Calculated properties

strained cells' levels (r²SCAN, without spin-orbit coupling) predicts that In$_4$Te$_2$S (Pnnm) (temperature: 600, bands: hse06, carriers: holes, doping: 19) has a holes' deformation potential of 2.5 eV.
r²SCAN+rVV10 gives Ti$_2$Tl$_6$O$_6$S (P2$_1$/m) a density of 7.49 g/cm³, an energy above competing phases of 17 meV/atom and a cohesive energy of 4.68 eV/atom.
HSE06 predicts that cubic spinel In$_2$ZnO$_4$ has a calculated band gap of 2.98 eV.
r2SCAN predicts that 2H-TaS$_2$ (P6$_3$/mmc) has a least plasma energy over polarisations of 1.27 eV, a ratio of the second-greatest to the greatest of the three principal plasma energies of 1, a share of sunlight that a flat surface absorbs of 69 %, a transmittance of daylight through a film 10 nm thick of 72 %, a plasmonic quality −ε1/ε2 at 633 nm of 0.00 and a reflectance at 633 nm of 22 %.
r²SCAN, on the structure from HSEsol gives AlCdSiAs$_3$ (P2$_1$) an electronic permittivity in r2SCAN of 9.88.
r2SCAN predicts that W$_4$AlLiSi$_7$N$_{16}$ (R3m) has a Young's modulus of 183 GPa.
r²SCAN+rVV10 gives RhCsTe$_2$ (R$\bar{3}$m) a magnetic moment of 0.00 μB per atom.
r²SCAN, Reuss's bound at 300 K predicts that Zn$_3$Ag$_6$Cu$_2$Si$_2$ (Pmma) has a Reuss bulk modulus at 300 K by r2SCAN of 94.8 GPa.
r²SCAN with the coupling to phonons predicts that Al$_3$Ca (P6$_3$/mmc) (spin-orbit: if heavy) has a Sommerfeld coefficient γ in r2SCAN, with any correction for spin-orbit coupling of 6.76 mJ/(mol K²).
r²SCAN+rVV10 gives SnMg$_2$S$_4$ (P2/m) (temperature: 300) a lattice thermal conductivity in its best direction at 300 K by the Boltzmann equation in r2SCAN of 4.15 W/(m K), a mean lattice thermal conductivity with one isotope of each element at 300 K by the Boltzmann equation in r2SCAN of 2.58 W/(m K), a share of the heat-carrying phonons' scattering that is by four-phonon collisions at 300 K by the Boltzmann equation in r2SCAN of 5.8 %, a free path beyond which half of the heat is carried at 300 K by the Boltzmann equation in r2SCAN of 15.9 nm, a lattice thermal conductivity along a at 300 K by the Boltzmann equation in r2SCAN of 1.58 W/(m K) and a lattice thermal conductivity along b at 300 K by the Boltzmann equation in r2SCAN of 4.15 W/(m K).
HSE06 predicts that Cd$_4$OS$_3$ (Pmn2$_1$) has a complexity factor of the electrons in HSE06 of 1, an electron mass in HSE06, in the lightest direction of 0.16 mₑ, an electron mass in HSE06, in the heaviest direction of 0.18 mₑ, a least vertical distance from the electrons' band to the next, near its edge, in HSE06 of 1.66 eV, an assured complexity factor of the electrons in HSE06 of 1 and an assured density-of-states mass of the electrons in HSE06 of 0.17 mₑ.
r2SCAN gives Zn2Pt2GeO8 (C2/m) a magnetic moment of 0.00 μB per atom.
PBEsol predicts that CdAg$_4$Ba(1 3 0) (Cmmm) has a work function of 3.55 eV.
anisotropic Eliashberg theory in r²SCAN predicts that In2AsSe (P4/mmm) has a superconducting temperature by anisotropic Eliashberg theory in r2SCAN, with any correction for spin-orbit coupling of 0.2 K.
r²SCAN+rVV10 gives GeSb$_2$ (P$\bar{3}$m1) a density of 6.63 g/cm³, an energy above competing phases of 126 meV/atom, a cohesive energy of 3.09 eV/atom and a states at Fermi level of 0.45 per eV per atom.
HSE06 with spin-orbit coupling predicts that α-PbO (P4/nmm) has an excess of the least direct gap over the band gap by HSE06 with spin-orbit coupling of 1.11 eV and a narrowing of HSE06's band gap by spin-orbit coupling of 0.05 eV.
r2SCAN gives LiGa3Sb2S2 (P-4m2) a density of 4.47 g/cm³, an energy above competing phases of 107 meV/atom and a cohesive energy of 3.24 eV/atom.
r2SCAN gives TcReTiTe (P4/nmm) a shear modulus of 88 GPa and a Young's modulus of 233 GPa.
r2SCAN predicts that Ru$_2$ScGe$_2$ (Pbcm) has a shear modulus of 83 GPa and a Young's modulus of 215 GPa.
r²SCAN+rVV10 predicts that Pb$_3$SbTe$_2$(01$\bar{1}$2) (P$\bar{3}$m1) has a surface energy of 0.35 J/m².
r2SCAN predicts that Al$_2$Ni$_4$MnSi(0001) (R$\bar{3}$m) has a surface energy of 1.77 J/m².
r2SCAN predicts that VMg$_2$CO$_2$ (I4/mmm) has a bulk modulus of 198 GPa.
r²SCAN+rVV10 predicts that BeMgC (P4/nmm) has a formation energy of 0.03 eV per atom.
r2SCAN gives Fe2Ga5Al (P21) a shear modulus of 76 GPa and a Young's modulus of 186 GPa.